Crystal & Functional & Remark & Result \\
\hline
single Au adatom on monolayer MoS$_{2}$ under 1.5% of biaxial tension & r²SCAN+rVV10 & - & shortest interatomic distance to S at the equilibrium adsorption site (lowest in energy) 2.30 Å; Δz from the clean surface's topmost atom, at the most stable binding site 2.27 Å; Bader charge q in the most favorable site -0.05 e; magnitude of the Hirshfeld atomic spin population N↑ − N↓ of the adatom at the minimum-energy site 0.64 Bohr magnetons \\
a single Ru adatom on monolayer 1T-PtS2 & r²SCAN+rVV10 & a lower site may have been missed; functionals disagree on its spin & shortest adatom–S bond length at the saddle point of the hop with the lowest activation energy 2.14 Å; transition-state height above the clean surface's topmost atom, for the lowest-barrier hop 0.88 Å; Bader charge at the saddle point of the lowest-barrier hop 0.57 e; absolute Hirshfeld spin moment of the adatom at the saddle point of the easiest hop 1.87 Bohr magnetons \\
B/1T-HfS$_{2}$ monolayer (single adatom) & r²SCAN+rVV10 & may depend on the cell and k-mesh & shortest interatomic distance to S at the equilibrium adsorption site (lowest in energy) 1.91 Å; Δz from the clean surface's topmost atom, at the most stable binding site -0.12 Å; Bader charge q in the most favorable site 0.86 e; magnitude of the Hirshfeld atomic spin population N↑ − N↓ of the adatom at the minimum-energy site 0.00 Bohr magnetons \\